Computed values

Au2GeSSe2 [Imm2] was studied in PET-MAD-S 1.6 (machine-learned potential), where its formation energy per atom equals -0.05 eV per atom.